Calculated properties

crystal, symmetry, case, method, remark, result
LaRh₃Al₂, P6/mmm, -, HSE06 hybrid DFT, -, lowest optical phonon at the zone centre (negative if imaginary) 22.58 cm⁻¹
NbIrSi, F4̄3m, -, M08-SO, -, calculated band gap 3.62 eV
CaZnGeH, P4/nmm, on the lattice of CaNiGeH, rev-vdW-DF2, -, density of states within about 0.2 eV of the Fermi level 0.255 states/eV per atom
PtAsTe, Pmn2₁, -, r2SCAN meta-GGA, without LO-TO splitting, highest zone-center phonon frequency 225 cm-1
ScTiMn₄, F4̄3m, -, MS1, doubtful, density of states within about 0.2 eV of the Fermi level 0.453 states/eV per atom; spin polarisation near the Fermi level 16.91 %; largest spin moment on one atom 1.257 μB
Ta₃VGa₄, Cm, -, r2SCAN meta-GGA, -, density 11.50 g/cm³; mean distance to the nearest neighbour 2.549 Å; lattice constant a 6.529 Å; lattice constant b 7.845 Å; lattice constant c 5.227 Å; β of the conventional cell 109.8 °
D022 TaNi₃, I4/mmm, -3.6% biaxial strain in the (001) plane, r2SCAN meta-GGA, without LO-TO splitting, highest zone-center phonon frequency 290 cm-1
ZnCdAl₂As₂O₂, P2₁, -, r2SCAN meta-GGA, -, mean electron effective mass 0.15 m_e